First-principles data

| Formula | Theory | Remark | Activation barrier from the adsorbed reactant [eV] |
|---|---|---|---|
| *CH3NC(CH3)O → *CH3NC(CH2)O + *H over Ru(10-11) | r2SCAN+rVV10//rev-vdW-DF2 | the same calculation in rev-vdW-DF2 missed its lab check | 0.57 |
| *MoOF → *MoO + *F over Mo(321) | r2SCAN+rVV10//rev-vdW-DF2 | the same calculation in rev-vdW-DF2 missed its lab check | 0.44 |